With MACE-MPA-0 (machine-learned potential), we obtain for YFe₂Al₂ [I4/mmm, tetragonal] an elastic constant C44 of 57.79 GPa, a Poisson's ratio (Hill average) of 0.276, a longitudinal speed of sound in a polycrystal of 5.711 km/s, a transverse speed of sound in a polycrystal of 3.177 km/s and an elastic Debye temperature of 412.8 K.
With SevenNet-0+D3(BJ) (machine-learned potential), we obtain for Bi₂InGaC₂O₂ [P3m1, trigonal] (on the lattice of Y2InGaC2O2) an elastic constant C44 of 20.64 GPa, a Poisson's ratio (Hill average) of 0.432, a longitudinal speed of sound in a polycrystal of 5.023 km/s, a transverse speed of sound in a polycrystal of 1.734 km/s and an elastic Debye temperature of 239.6 K.
Calculations on MnCuNi₂Al₄ [P4/mmm, tetragonal] with MACE-MPA-0 (machine-learned potential) yield an elastic constant C44 of 100.3 GPa, a Poisson's ratio (Hill average) of 0.299, a longitudinal speed of sound in a polycrystal of 5.935 km/s, a transverse speed of sound in a polycrystal of 3.178 km/s and an elastic Debye temperature of 454.5 K.
Calculations on LaGeTe₃ [P3̄1m, trigonal] with MACE-MPA-0+D3(BJ) (machine-learned potential) yield an elastic constant C44 of 13.14 GPa and a Poisson's ratio (Hill average) of 0.314.
With EAM (force field), we obtain for Ni5Al3 [P3m1] (remark: doubtful: it relaxed to a cell whose proportions differ from the given one's by over 8%) an elastic constant C44 of 29.00 GPa, a Poisson's ratio (Hill average) of 0.321, a longitudinal speed of sound in a polycrystal of 4.591 km/s, a transverse speed of sound in a polycrystal of 2.356 km/s and an elastic Debye temperature of 336.6 K.
Calculations on TiPdS2 [P-6m2] with MACE-MPA-0 (machine-learned potential) yield an elastic constant C44 of 12.26 GPa, a Poisson's ratio (Hill average) of 0.350, a longitudinal speed of sound in a polycrystal of 4.852 km/s, a transverse speed of sound in a polycrystal of 2.333 km/s and an elastic Debye temperature of 296.0 K.
Calculations on NbMnAl [P6₃/mmc, hexagonal] with PBEsol yield an elastic constant C44 of 45.21 GPa, a Poisson's ratio (Hill average) of 0.317, a longitudinal speed of sound in a polycrystal of 5.963 km/s, a transverse speed of sound in a polycrystal of 3.089 km/s and an elastic Debye temperature of 420.6 K.
Calculations on GeSn3S7Se [R3m] with MACE-MPA-0 (machine-learned potential) yield an elastic constant C44 of 26.35 GPa, a Poisson's ratio (Hill average) of 0.250, a longitudinal speed of sound in a polycrystal of 4.338 km/s, a transverse speed of sound in a polycrystal of 2.504 km/s and an elastic Debye temperature of 289.7 K.
With optB88-vdW, we obtain for Au₂PbSb [P4/mmm, tetragonal] an elastic constant C44 of -1.67 GPa.
Calculations on Ti₂O₃ [Ia3̄, cubic] with PBEsol yield an elastic constant C44 of 65.14 GPa, a largest spin moment on one atom of 0.774 μB, a Poisson's ratio (Hill average) of 0.362, a longitudinal speed of sound in a polycrystal of 7.963 km/s, a transverse speed of sound in a polycrystal of 3.702 km/s and an elastic Debye temperature of 567.7 K. In experiments on Ti2O3 (phase not stated), the Debye temperature is 672 K (3 to 15 K, calorimetric, low-temperature heat capacity). In experiments on Ti2O3 (α-Al2O3 type, R-3c), the Poisson's ratio is 0.303 (300 K, Hill average of single-crystal constants, ultrasonic pulse), the longitudinal speed of sound is 8.535 km/s (296 K, Hill average of single-crystal constants, ultrasonic pulse) and the transverse speed of sound is 4.529 km/s (300 K, Hill average of single-crystal constants, ultrasonic pulse).
Calculations on Ta7Mo [P4/mmm] with EAM (force field) yield an elastic constant C44 of 88.44 GPa, a Poisson's ratio (Hill average) of 0.339, a longitudinal speed of sound in a polycrystal of 4.276 km/s, a transverse speed of sound in a polycrystal of 2.111 km/s and an elastic Debye temperature of 271.0 K.
With PET-OMat-S (machine-learned potential), we obtain for Zr3As [I-4] an elastic constant C44 of 58.15 GPa, a Poisson's ratio (Hill average) of 0.275, a longitudinal speed of sound in a polycrystal of 5.306 km/s, a transverse speed of sound in a polycrystal of 2.954 km/s and an elastic Debye temperature of 355.6 K.
With PET-OMat-S (machine-learned potential), we obtain for MnRh5Cu2 [I4/mmm] an elastic constant C44 of 134.5 GPa, a Poisson's ratio (Hill average) of 0.271, a longitudinal speed of sound in a polycrystal of 5.205 km/s, a transverse speed of sound in a polycrystal of 2.919 km/s and an elastic Debye temperature of 407.6 K.
With PET-OMat-S (machine-learned potential), we obtain for Dy₄SiSe₃ [I4/mmm, tetragonal] an elastic constant C44 of 24.69 GPa, a Poisson's ratio (Hill average) of 0.263, a longitudinal speed of sound in a polycrystal of 4.075 km/s, a transverse speed of sound in a polycrystal of 2.313 km/s and an elastic Debye temperature of 264.6 K.
Calculations on MgPb₃SnTe₅ [R3m, rhombohedral] with MACE-MPA-0 (machine-learned potential) yield an elastic constant C44 of 29.58 GPa, a Poisson's ratio (Hill average) of 0.278, a longitudinal speed of sound in a polycrystal of 3.075 km/s, a transverse speed of sound in a polycrystal of 1.704 km/s and an elastic Debye temperature of 176.0 K.
Calculations on MgGeN₂ [R3̄m, rhombohedral] with SevenNet-0 (machine-learned potential) yield an elastic constant C44 of 75.55 GPa, a Poisson's ratio (Hill average) of 0.285, a longitudinal speed of sound in a polycrystal of 7.711 km/s, a transverse speed of sound in a polycrystal of 4.231 km/s and an elastic Debye temperature of 654.7 K.